Simulation summary

compound  symmetry  case  method  remark  substitution energy E_sub [eV]
NaAgSn  P6_3/mmc, #194  Al replacing Sn (AlSn), 1/12 substitution  DFT-PBE  -  0.50
rhombohedral perovskite KNbO3  -  Ti replacing Nb (TiNb), 1/7 substitution  MACE-MPA-0 (machine-learned potential)  -  0.51
ScInN2  R-3m, #166  Pb replacing Sc (PbSc), 1/7 substitution  DFT (r2SCAN)  doubtful: it includes the strain energy of another functional's geometry  7.06
TiSn3Se8  P-3m1  Bi substituting for Sn (site 2 of 2), 1 in 9  r2SCAN+rVV10  doubtful: it includes the strain energy of another functional's geometry  1.10